First-principles data

- OsPdSb (osmium palladium antimonide) (#216): r²SCAN ρ$_{calc}$ 12.43 g/cc, avg. NN distance r$_{NN}$ 2.628 Å, lattice parameter a 6.069 Å, mean Sb-site bond distance (CN = 8) 2.628 Å
- Rb$_{3}$K$_{2}$AgBiSb (#160): HSE ρ$_{calc}$ 3.913 g/cc, avg. NN distance r$_{NN}$ 3.342 Å, lattice parameter a 6.177 Å, cell length c 29.79 Å, mean nearest-neighbour (NN) separation for antimony 2.691 Å, mean nearest-neighbour (NN) separation for bismuth 2.777 Å
- Sn$_{2}$SeTe (#129): r²SCAN ρ$_{calc}$ 6.163 g/cc, avg. NN distance r$_{NN}$ 3.002 Å, lattice parameter a 4.395 Å, cell length c 12.39 Å, mean Sn-site bond distance (CN = 6) 3.105 Å
- CdPb$_{2}$SeTe$_{2}$ (#119): r²SCAN ρ$_{calc}$ 5.823 g/cc, avg. NN distance r$_{NN}$ 2.912 Å, lattice parameter a 4.802 Å, cell length c 21.29 Å, mean Pb-site bond distance (CN = 4) 3.053 Å
- Sr$_{2}$YAgF$_{8}$ (strontium yttrium silver fluoride) (#139): r²SCAN ρ$_{calc}$ 4.769 g/cc, avg. NN distance r$_{NN}$ 2.351 Å, lattice parameter a 5.729 Å, cell length c 11.12 Å, mean Y-site bond distance (CN = 8) 2.297 Å
- La$_{2}$Lu$_{4}$CuAg intermetallic (#107): r²SCAN ρ$_{calc}$ 8.649 g/cc, avg. NN distance r$_{NN}$ 3.144 Å, lattice parameter a 5.001 Å, cell length c 17.64 Å, avg. distance from Cu to its 4 NNs 2.885 Å, avg. distance from Ag to its 4 NNs 2.943 Å
- YLu$_{3}$O$_{8}$ (yttrium lutetium oxide) (#8): r²SCAN ρ$_{calc}$ 8.345 g/cc, avg. NN distance r$_{NN}$ 1.964 Å, lattice parameter a 13.28 Å, lattice parameter b 3.612 Å, cell length c 6.767 Å, lattice parameter β (conventional cell) 114.6 °
- Y$_{2}$GeC (#166): r²SCAN ρ$_{calc}$ 5.238 g/cc, avg. NN distance r$_{NN}$ 2.646 Å, lattice parameter a 3.601 Å, cell length c 22.23 Å, mean Ge-site bond distance (CN = 12) 3.368 Å